spin-polarised G₀W₀@r²SCAN gives FePO4 [C2221] (start: r²SCAN) an energy of the lowest unoccupied d state above the CBM (G0W0 from r2SCAN) of 0.00 eV.